Au2 Br1 I1 S2 (space group P1) by optB88-vdW → V/N 27.5 A^3/atom
W5NbAl2 (space group P-4m2) by GGA-PBEsol (remark: without LO-TO splitting) → highest-frequency Γ mode without LO–TO splitting 348 cm^-1
Ag1 Ga1 Te4 Zn2 (space group I-42m) by HSE06 → computed band gap 1.65 eV
O2 Sr1 (space group Immm), +2% uniaxial deformation along [100] by DD-r²SCANH → computed band gap 6.01 eV
K2 Nb1 O6 Ti1 (space group Fm-3m) by r²SCAN → V/N 12.4 A^3/atom
N1 Na1 Sn1 (space group P63mc) by TM → computed minimum direct band gap 1.448 eV
Na1 Rb1 Se1 (space group P4/nmm) by GAM → lowest q = 0 optical phonon frequency ν_opt (minus sign if imaginary) 57.58 cm^-1, mean clamped-ion dielectric constant 3.877, zero-frequency electronic refractive index (directional average) 1.969, optical birefringence (extraordinary minus ordinary) -0.003
Ag1 Ba1 S2 Se1 Y1 (space group Cmcm) by GGA-PBEsol → electron band mass 0.82 m_e
Ga1 Sb1 (space group P42/mnm) by HSE06 (remark: doubtful: it includes the strain energy of another functional's geometry) → energy relative to zinc blende 77.97 meV per atom
WS3 (space group P6/mmm) by LDA → V/N 26.6 A^3/atom
γ-Si3N4, +3% uniaxial deformation along [111] by LAK → computed minimum direct band gap 4.105 eV [measured: unstrained Si3N4 (c (cubic), Fd-3m): band gap = 4.8 eV]
Y2Tl2TeS3 (space group Cm) by GGA-PBEsol → average distance from Te to its 6 nearest neighbors 3.148 angstrom, average distance from S to its 6 nearest neighbors 2.991 angstrom
F6 Li1 Mo1 Rb2 (space group Fm-3m), with the lattice vectors of K2LiMoF6 by r²SCAN → net magnetic moment μ 0.30 Bohr magnetons per atom
Co1 Ni2 Pd1 (space group R3m), +2.4% (0001) biaxial strain by r²SCAN → net magnetic moment μ 0.93 Bohr magnetons per atom
Ag5 Pt1 (space group Cmmm) by HSE06 → computed band gap 0.00 eV
WNi3Zn2 (space group P4/mmm) by r²SCAN → ρλ product along [001] 12.21 10⁻¹⁶ Ω m²